compound & system & functional & lowest Wiberg bond order from Cu to ammonia & largest Wiberg bond order between Cu and an ammine ligand & WBI for the Cu–O$_{water}$ bond \\
\hline
[Cu(NH$_{3}$)$_{4}$(H$_{2}$O)]3+ (solvent: water) & square-pyramidal, spin multiplicity 1 & ωB97M-V/SMD//B3LYP-D4 with no outer waters & 0.35 & 0.36 & 0.06 \\